Computed values

compound; case; theory; remark; closest approach of the molecule's C to any surface Mo atom [Å]; closest approach of the molecule's H to any surface Mo atom [Å]; smallest adsorbate–substrate Mo–Mo separation [Å]; maximum Mo-C bond elongation upon adsorption [%]; q_Bader of the adsorbed molecule [e]
bare Mo(110); bis(cyclopentadienyl)dihydridomolybdenum adsorbed, 1.12 nm² cell; r²SCAN+rVV10; the adsorbed molecule has a nearly broken bond; 2.18; 1.93; 3.15; 85; -1.65